DFT results

r2SCAN gives monoclinic Zn5AuNi6 in P2/m a mean Bader basin volume (Ni) of 11.8 Å³, a mean Bader basin volume (Au) of 17.4 Å³ and a mean Bader basin volume (Zn) of 11.2 Å³. HSE06 predicts that Mg10FeO11 in P-1 has a calculated band gap of 3.7 eV. r2SCAN+rVV10 shifted to the HSE06 gap gives monoclinic C7H3Li2NO4 in C2/c an onset of direct absorption at 1 per μm of 4.98 eV, a calculated onset above band gap of 0.23 eV, an onset of direct absorption at 10 per μm of 5.20 eV, a direct absorption at 589 nm of 0.00 per μm and an efficiency of an ideal solar cell 0.5 μm thick by direct absorption of 0.0 %. r2SCAN+U predicts that ZnMnP2O7 in P21/c has an elastic constant (C44) of 48.5 GPa, an elastic constant (C55) of 58.3 GPa, an elastic constant (C66) of 50.0 GPa, an elastic constant (C15) of -18.3 GPa, an elastic constant (C25) of -22.7 GPa and an elastic constant (C35) of 10.8 GPa.